* GaMg (I41/a), DFT-r2SCAN optimised crystal structure: PBEsol ballistic conductance per area (across the (001) plane) 0.398 ×10¹⁵ S/m², ballistic conductance per area (across the (100) plane) 0.536 ×10¹⁵ S/m², ballistic conductance per area (across the (110) plane) 0.533 ×10¹⁵ S/m², ballistic conductance per area (across the (101) plane) 0.422 ×10¹⁵ S/m², ballistic conductance per area (across the (111) plane) 0.437 ×10¹⁵ S/m²
* Pt3Sb (I4/mmm), DFT-r2SCAN optimised crystal structure: LAK + Boltzmann transport with a constant mean free path (remark: the same calculation in r2SCAN missed its lab check; so anisotropic that a polycrystal's value can lie far from the mean) apparent carrier density from the size of the mean Hall coefficient at 295 K 0.367 ×10²² cm⁻³, Hall mobility at 295 K per nm of mean free path 3.20 cm²/(V s)
* perovskite BaSnO3, (110) film at 0% biaxial strain, space group C2/m, pseudocubic axes a ≤ b, single domain at 0 K and fixed strain: LDA (remark: not checked against measurements; its symmetry isn't settled) permittivity between fields of ±1 MV/cm (normal to the film) 20.5, polarization induced by 1 MV/cm (normal to the film) 1.72 μC/cm², energy density stored at 1 MV/cm (normal to the film) 0.86 J/cm³
* Ga3Ni5Sn2 (Cmcm), r2SCAN-relaxed structure, a < c < b: r2SCAN+SOC ballistic conductance per area (across the (111) plane) 0.678 ×10¹⁵ S/m²
* gaseous InCl2(SMe)⁻, doublet, anion of: dichloro(methanethiolato)indium: ωB97X-D3(BJ) Hirshfeld charge on the In atom 0.22 e, Hirshfeld charge on each Cl atom -0.42 e, Hirshfeld charge on the methanethiolato ligand -0.37 e, Hirshfeld spin population on the In atom 0.69, Hirshfeld spin population on each Cl atom 0.08, Hirshfeld spin population on the methanethiolato ligand 0.15
* In_4 cluster on graphene, before reaction with the surface: rev-vdW-DF2 (remark: the same calculation in r2SCAN+rVV10 missed its lab check) energy of the heaped or upright form less the flat-lying form 0.44 eV
* Si in place of an interfacial Sc atom in the Al3Sc(111)/Ru(0001) coincidence cell, 1 solute per 0.87 nm², 3:13 surface unit cell match, twist angle 16.1°, Ru strain 2.7% and 2.7%: r²SCAN (remark: not checked against measurements; an idealized interface, with no sites tried inside the Ru; the conductor would break within itself first) free-surface segregation energy from a substitutional site in bulk Al3Sc (negative if bound) (solute on the Al3Sc fracture surface) -1.00 eV
* the gas-phase dissociative ionization e⁻ + Si(CH2tBu)F3 → SiF3⁺ + CH2tBu + 2 e⁻: B2GP-PLYP-D3(BJ)//ωB97X-D3(BJ) (remark: not checked against measurements) thermochemical threshold energy at 0 K 13.26 eV
* clean (001) surface of silicon with 2×1 periodicity, reaction PH3(g) → PH2* + H* (dissociative adsorption; PH2 goes to the Si atom and H to the C atom) at the two atoms of one dimer (bare Si and bare C), in-plane supercell area 2.36 nm²: HSE06-D3(BJ)//r2SCAN+rVV10 (remark: not checked against measurements; the adsorbed state is at another site) adsorption energy before reaction (negative if bound) -1.41 eV
* BuPO3H2 adsorbed on hydroxylated monoclinic HfO2(-111), with 2.3 terminal OH and 2.3 bridging OH per nm², coverage 0.76 × 10¹⁴ cm⁻², molecular state: rev-vdW-DF2//r2SCAN+rVV10 (remark: not checked against measurements; at best metastable, as a reacted form is lower in r2SCAN+rVV10) adsorption energy (negative if bound) -2.35 eV
* hydroxylated wurtzite ZnO(10-10) with 3.0 terminal OH, 3.0 bridging OH and 3.0 H2O per nm², with SiH3(NiPr2) adsorbed, coverage 0.75 per nm², reacted: SiC6H18N (with H from the surface, on O), 1 Si-H bond opened and 1 N-H bond formed: r2SCAN+rVV10 (remark: not checked against measurements; other products may be lower) reactive adsorption energy from the gas (negative if exothermic) -1.00 eV
* aqueous cleavage of the Si-Si bond of SiH(OH)-SiH2 in the ring SiH(OH)(SiH2)3 (a cluster model of amorphous silicon) by HF, 1 M etchant, 3 more waters treated explicitly, associative channel: ωB97M-V/SMD//B3LYP-D4 (remark: this method missed its lab check) Gibbs energy barrier at 25 °C (largest rise from the reactants or any minimum reached first) 54.6 kJ/mol, log10 of the Eyring rate per bond in s⁻¹ (25 °C, 1 mol/L of etchant) 3.2, log10 of the second-order Eyring rate constant per bond in L mol⁻¹ s⁻¹ (25 °C, dilute limit) 3.2
* adsorbate-free Rh (111) facet, C atom (in C2H5; bonded to 3 H and C) of reacted ZnEt2 (split into C2H5Zn (on Rh) and C2H5 (on Rh)), adsorbed at a surface density of 1.01 × 10¹⁴ per cm²: RPBE ΔSCF on r2SCAN+rVV10 geometries (remark: its lab check passed, but had no case like this; other products may be lower) core-level C 1s binding energy (from the Fermi level, calibrated to one measured line) 284.14 eV
* extra Ba atom in organosilicate glass (SiCOH) with one methyl group to each Si, charge state q = +2, arithmetic mean over cells: r²SCAN (remark: not checked against measurements; the glass is a bond-switching model; a saddle is unconfirmed) barrier to migrate 10 Å from its lowest site 1.31 eV
* SiH3(NMe2) adsorbed on bare β-Ga2O3(010), coverage 0.73 × 10¹⁴ cm⁻², molecular state: RPBE-D3//r2SCAN+rVV10 (remark: not checked against measurements; the surface is metastable, as it has a lower form; at best metastable, as a reacted form is lower in r2SCAN+rVV10) adsorption energy (negative if bound) -1.94 eV
* Ti(C2H4)(CH3)Cl2* dissociation to Ti(CH3)Cl2* + C2H4* on Al3Ti(110)-Al: RPBE//rev-vdW-DF2 (remark: this method puts whole depositions too far uphill) reaction energy (each species adsorbed separately) 0.39 eV